Calculated properties

Compound	Space group	System	Functional	Remark	Result	lab value
Zr2S3	C2/m	-	BLYP	-	density of states within about 0.2 eV of the Fermi energy 0.497 states/eV per atom	-
Cs3RuO4	I4/mmm	-	r2SCAN meta-GGA	-	density of states within about 0.2 eV of the Fermi energy 0.647 states/eV per atom; degree of spin polarisation around EF 100 %; maximum atom-resolved spin moment 0.662 μB	-
TiOsFeAl	F-43m	-	DFT-LDA	-	density of states within about 0.2 eV of the Fermi energy 0.922 states/eV per atom; average vF 2.733 10⁵ m/s; degree of spin polarisation around EF -27.27 %; maximum atom-resolved spin moment 0.569 μB; magnetocrystalline anisotropy energy (MAE, easy axis positive) 0.000 meV atom⁻¹; magnetocrystalline anisotropy energy per unit volume (positive values favor an easy axis) 0.000 MJ/m³	-
FePt5	P4/mmm	-	r2SCAN+SOC	-	density of states within about 0.2 eV of the Fermi energy 1.125 states/eV per atom; maximum atom-resolved spin moment 3.256 μB; maximum on-site orbital magnetic moment (absolute value) 0.046 μB	-
NbMoS4	-	sheet, +1% biaxial strain in its plane	DFT-LDA	-	density of states within about 0.2 eV of the Fermi energy 0.489 states/eV per atom	-
NiAu6In2	C2/m	-	OFR2	-	density of states within about 0.2 eV of the Fermi energy 0.361 states/eV per atom	-
MnAl	Pm-3m	-	SCAN	-	density of states within about 0.2 eV of the Fermi energy 0.532 states/eV per atom; average vF 5.225 10⁵ m/s; degree of spin polarisation around EF -43.03 %; maximum atom-resolved spin moment 3.275 μB	MnAl (τ, P4/mmm): ordered moment = 1.94 μB (for Mn)
RuRh	Pmma	-	DFT (PBEsol)	-	density of states within about 0.2 eV of the Fermi energy 1.097 states/eV per atom; average vF 4.091 10⁵ m/s	-
BaSbAs2	C2/m	-	HSE06 hybrid DFT	-	density of states within about 0.2 eV of the Fermi energy 0.021 states/eV per atom	-
HfCr3C2N2	R-3m	-	DFT (PBEsol)	not the ground state	density of states within about 0.2 eV of the Fermi energy 0.847 states/eV per atom; G_VRH 101.3 GPa; aggregate Young's modulus Y (VRH) 260.8 GPa; elastic stiffness coefficient c11 375.5 GPa; elastic stiffness coefficient c12 135.4 GPa; elastic stiffness coefficient c13 110.9 GPa	-
Ni3CuIn2	P3m1	on the lattice of Au3CuIn2	optB88-vdW	doubtful: a control may not isolate what it is meant to, or may not be quite as described	density of states within about 0.2 eV of the Fermi energy 1.147 states/eV per atom; maximum atom-resolved spin moment 0.005 μB	-
CrB-type NbB	Cmcm	+2.25% biaxial strain in the (001) plane	r2SCAN meta-GGA	-	density of states within about 0.2 eV of the Fermi energy 0.251 states/eV per atom; average vF 5.819 10⁵ m/s; ΔE vs. the undeformed cell 19.44 meV atom⁻¹; direction-averaged in-plane stress σip (positive for tension) 11.73 GPa	-